First-principles data

We ran r²SCAN on V2Fe3Zn2 (space group Cmmm) and found that its resistivity times mean free path along worst axis is 72.9 ×10⁻¹⁶ Ω m². When Ga3Pt4PdLa2 (space group P-4m2) is calculated with r²SCAN, the resistivity times mean free path along worst axis is 31.1 ×10⁻¹⁶ Ω m². We ran r²SCAN on Yb2Pd2Cd (space group P4/mbm) and found that its resistivity times mean free path along worst axis is 17.9 ×10⁻¹⁶ Ω m². When Ag7Au3Al (space group P3m1) is calculated with r²SCAN, the resistivity times mean free path along worst axis is 15.0 ×10⁻¹⁶ Ω m². When Ga3Co (space group Cmcm) is calculated with r²SCAN, the resistivity times mean free path along worst axis is 54.5 ×10⁻¹⁶ Ω m². We ran r²SCAN on ZnRhHfSc (space group P4mm) and found that its resistivity times mean free path along worst axis is 15.7 ×10⁻¹⁶ Ω m². We ran r²SCAN on PuB2C (space group R-3m) and found that its resistivity times mean free path along worst axis is 58.0 ×10⁻¹⁶ Ω m² and its spin polarisation of current is -51 %. When CuCaBaGe2Si (space group Fmmm) is calculated with r²SCAN, the resistivity times mean free path along worst axis is 117 ×10⁻¹⁶ Ω m². When Ga2Ca2Si (space group C2/m) is calculated with r²SCAN, the resistivity times mean free path along worst axis is 137 ×10⁻¹⁶ Ω m². We ran r²SCAN on Mn4Ta5Ti (space group P4/mmm) and found that its resistivity times mean free path along worst axis is 29.8 ×10⁻¹⁶ Ω m². When NiCo (space group C2/m) is calculated with r²SCAN, the resistivity times mean free path along worst axis is 8.49 ×10⁻¹⁶ Ω m² and the spin polarisation of current is 60 %. We ran r²SCAN on Gd2Sc2Ge2O (space group I4/mmm) and found that its resistivity times mean free path along worst axis is 52.6 ×10⁻¹⁶ Ω m² and its spin polarisation of current is 49 %. When CoCr2B2 (space group Immm) is calculated with r²SCAN, the resistivity times mean free path along worst axis is 18.8 ×10⁻¹⁶ Ω m². When GaTiNi2 (space group P63/mmc) is calculated with r²SCAN, the resistivity times mean free path along worst axis is 43.8 ×10⁻¹⁶ Ω m². When NiLa2Ge2 (space group C2/m) is calculated with r²SCAN, the resistivity times mean free path along worst axis is 36.7 ×10⁻¹⁶ Ω m² and the spin polarisation of current is 3 %. We ran r²SCAN on Pd9Si2Sb (space group P4/mmm) and found that its resistivity times mean free path along worst axis is 29.7 ×10⁻¹⁶ Ω m².